formula, symmetry, system, functional, remark, result
In_Si defect near the interface between amorphous SiO2 and the amorphous InGaZnO4 beneath it, -, "layer: amorphous SiO2, distance from interface 2: 0.3 Å, bonded atoms: 4 O", HSE06, one site in one model; involves a charge at which the stack's own anions bond to each other; this method missed its lab check; includes rebonding, ΔQ (+1/0) 8.6 amu^½ Å
TaI5 adsorbed on the C2H5-precovered Al-terminated Al3Ta(110) surface (5.0 C2H5/nm²), -, 1.4 nm² surface supercell, rev-vdW-DF2, this method missed its lab check on clean surfaces; an adsorbed state may be short-lived; it binds differently on the clean surface, ΔE_ads relative to the clean surface (positive = weaker adsorption) 2.04 eV
(V_O + 2H) defect near the interface of orthorhombic Hf0.5Zr0.5O2(100) on an amorphous Al2O3 layer, -, 0.0 Å into the a-Al2O3 from interface 1, HSE06, one site in one model; the passivant doesn't stay bonded at the defect; a nearby site is lower; a lower state of another sort isn't counted; its depth differs with its charge; this method missed its lab check, thermodynamic transition level (+4/+2) with respect to the valence band maximum of orthorhombic Hf0.5Zr0.5O2 2.83 eV
β-silicon nitride, P63/m, "pair made of the N vacancy and C incorporated on the Si sublattice, nitrogen site having 3 silicon neighbours, mean distance 1.74 Å, excess of spin-up over spin-down worth 1 μB at charge 0 and 0 μB at charge -1, charge 0 relaxed to a metastable form", HSE06, -, ΔQ (0/-1) 1.22 amu^½ Å; maximum atomic displacement between charge states 0 and -1 0.25 Å
"fluorinated wurtzite ZnO(0001), with 5.6 bridging F per nm²", -, "surface Zn atom (bonded to 3 O, and to O of the adsorbate; 1.2 Å below the adsorbate-free surface's top heavy atom; one of 2 alike) beside reacted acetic acid (split into C2H3O2 (on Zn) and H (on F)), adsorbed at a surface density of 0.92 × 10¹⁴ per cm²", PBEsol ΔSCF on r2SCAN+rVV10 geometries, "its lab check passed, but had no case like this; the slab has an unscreened polarization field; the slab's own field lowers the top's lines by roughly 0.2 eV against the substrate's; other products may be lower", Zn 2p3/2 core-level shift with respect to the substrate line 0.04 eV
amorphous hydrogenated silicon with 10 at.% hydrogen content (simulated as H12Si108), -, "one Kr atom, lowest-energy interstitial site of one cell, centre 2.16 Å from the nearest pristine host atom, shortest contact with the host Kr···H 2.54 Å", r2SCAN on r2SCAN+rVV10 geometries, not checked against measurements; a learned potential made the glass, incorporation energy relative to the isolated gas species (negative if bound) 0.59 eV
Si vacancy plus 3 H atoms near the interface of Si3N4 on an Si(001) substrate, -, "z = 1.2 Å into Si, with z = 0 at interface 1", r2SCAN, one site in one model; shallow levels aren't counted; a nearby site is lower; a lower state of another sort isn't counted; includes a wider rearrangement of the stack; its depth differs with its charge, charge state of lowest formation energy with EF at the silicon valence band edge 1 e; most stable charge state for a Fermi level at the Si conduction-band edge -1 e
ordered Hf0.5Zr0.5O2, P-1, "Cr interstitial, alloy with ordered site occupancies", r2SCAN, this charge state isn't settled, "Q_Bader(Cr), q = 0 0.88 e; Q_Bader(Cr), q = -1 0.82 e"
Cl at the (21-31) twin boundary in hcp Ru, -, "substituting on the most open Ru site, one solute atom per 0.93 nm²", r2SCAN, this method missed its lab check, energy of the segregated solute minus that of the solute on a substitutional site in bulk Ru -2.43 eV
solid Pt(C8H8NO)2 (C8H8NO has SMILES CC([O-])=Cc1ccccn1), -, "hypothetical molecular crystal, P21/c, primitive cell containing 2 f.u., structure prototype: the Pd analog", r2SCAN-D4//rev-vdW-DF2, the same calculation in rev-vdW-DF2 missed its lab check on differences between like compounds, electronic energy change on sublimation (no vibrational terms) 146.2 kJ mol⁻¹; latent heat of sublimation at 298 K 142.4 kJ mol⁻¹; D4 dispersion correction to the static sublimation energy 95.4 kJ mol⁻¹
diamond cubic silicon, Fd-3m, substitutional Rh, r2SCAN with HSE06 band edges, "unreliable, as a larger cell changes the relaxation energy greatly", Franck–Condon shift for hole capture at charge 0 0.22 eV
CdF2(111) surface, -, "reaction Cd* + F* + SiI4(g) → CdI* + SiFI3(g) at a top Cd atom (originally bonded to 7 F), surface unit cell of 1.50 nm²", ωB97M-V//r2SCAN+rVV10, not checked against measurements, reaction energy of the ligand's uptake -1.77 eV